First-principles data

EAM (force field) gives Al1 Co8 Ta3 (C2/m) (at 4.5 GPa) a volume of 12.4 Å³/atom.
PET-OMat-S (machine-learned potential) gives Li2 Ni1 Pt1 Zn4 (R-3m) a volume of 13.5 Å³/atom.